At the HSE06 hybrid DFT level, a nearest-neighbor N_O–Zn_Al pair in α-aluminum(III) oxide (charge 0, spin 1, about C1 symmetry, nucleus: Zn with 5 O at 1.91 to 2.22 Å and 1 N at 2.28 Å, part of the defect, 2.28 Å from the atom with the most spin) (remark: the isotropic part lacks core polarization) shows a smallest-magnitude principal value of the ⁶⁷Zn hyperfine tensor of -5.56 MHz, a zinc-67 hyperfine interaction along the principal axis of intermediate coupling strength of -13.6 MHz and a ⁶⁷Zn principal hyperfine coupling constant (largest in magnitude) of -14.8 MHz.

At the HSE06 hybrid DFT level, Al on Zn's site next to Li on Zn's site in InGaZnO4 (P2/m) (Ga and Zn ordered in rows, charge +1, spin 1/2, about C1 symmetry, nucleus: Zn with 4 O at 1.96 to 2.04 Å, 2.04 Å from the atom with the most spin) (remark: the isotropic part lacks core polarization) shows a smallest-magnitude principal value of the ⁶⁷Zn hyperfine tensor of -12.6 MHz, a zinc-67 hyperfine interaction along the principal axis of intermediate coupling strength of -12.9 MHz and a ⁶⁷Zn principal hyperfine coupling constant (largest in magnitude) of -14.8 MHz.

According to HSE06 hybrid DFT, a nearest-neighbor Hf_In–Zn_In pair in c-diindium trioxide (charge +1, spin 1/2, on the In site with 6 O at a mean 2.19 Å and the In site with 6 O at a mean 2.19 Å, about C1 symmetry, nucleus: Zn with 6 O at 2.06 to 2.31 Å, part of the defect, 2.08 Å from the atom with the most spin) (remark: a lower, rearranged state exists; the isotropic part lacks core polarization) has a smallest-magnitude principal value of the ⁶⁷Zn hyperfine tensor of -49.7 MHz, a zinc-67 hyperfine interaction along the principal axis of intermediate coupling strength of -53.2 MHz and a ⁶⁷Zn principal hyperfine coupling constant (largest in magnitude) of -62.4 MHz.

At the HSE06 hybrid DFT level, a nearest-neighbor Li_Ga–Zn_Ga pair in beta-gallium sesquioxide (charge 0, spin 1/2, on the Ga site with 4 O at a mean 1.84 Å and the Ga site with 4 O at a mean 1.84 Å, about C1 symmetry, nucleus: Zn with 4 O at 1.87 to 2.13 Å, part of the defect, 3.2 Å from the atom with the most spin) (remark: the isotropic part lacks core polarization) shows a smallest-magnitude principal value of the ⁶⁷Zn hyperfine tensor of -7.76 MHz, a zinc-67 hyperfine interaction along the principal axis of intermediate coupling strength of -7.90 MHz and a ⁶⁷Zn principal hyperfine coupling constant (largest in magnitude) of -9.29 MHz.